Compound & System & Theory & Remark & Result \\
\hline
adsorbate-free Al(111) & surface Al atom (bonded to 9 Al, and to Al of the adsorbate; level with the adsorbate-free surface's top heavy atom; one of 2 alike) beside the adsorbed product of the step AlMe2(OiPr) → AlMe(OiPr)* + Me*, surface concentration Γ = 0.91 nm⁻² & PBEsol ΔSCF on r2SCAN+rVV10 geometries & its lab check passed, but had no case like this; the product may have lower forms & Al 2p3/2 binding energy (referenced to the Fermi level, calibrated to one measured line) 72.47 eV; Al 2p3/2 core-level shift with respect to the substrate line -0.17 eV \\
bare amorphous Al2O3 substrate & surface Al atom (bonded to 5 O; 2.4 Å below the adsorbate-free surface's top heavy atom; one of 2 alike) beside intact adsorbed pyridine, surface concentration Γ = 0.90 nm⁻² & r2SCAN ΔSCF on r2SCAN+rVV10 geometries & one small patch, and a learned potential made the glass; its calibration, in a metal, may not carry over; a bond of the surface opens & Al 2p3/2 BE (vs. E_vac of the adsorbate-free surface, one-point calibration to experiment) 80.14 eV \\
bare (10-10) face of AlN & surface Al atom (bonded to 3 N, and to F of the adsorbate; level with the adsorbate-free surface's top heavy atom; one of 4 alike) beside reacted MoF6 (split into F4Mo (on Al and N) and 2 × F (on Al)), surface concentration Γ = 1.08 nm⁻² & r2SCAN ΔSCF on r2SCAN+rVV10 geometries & its lab check passed, but had no case like this; its calibration, in a metal, may not carry over; other products may be lower & Al 2p3/2 BE (vs. E_vac of the adsorbate-free surface, one-point calibration to experiment) 78.10 eV \\